formula; space group; functional; result
Sc₂CO; R3̄m; DFT-r2SCAN; "average self-force constant of Sc 213 N/m; average self-force constant of C 217 N/m; average self-force constant of O 118 N/m"
Nb₃S₄; P6₃/m; DFT-r2SCAN; "average self-force constant of Nb 222 N/m; average self-force constant of S 177 N/m"
CdSe; P6₃/m; r²SCAN+rVV10; "average self-force constant of Cd 87 N/m; average self-force constant of Se 110 N/m"
CoNb₃S₆; P6₃22; DFT-r2SCAN; "average self-force constant of Co 90 N/m; average self-force constant of Nb 283 N/m; average self-force constant of S 183 N/m"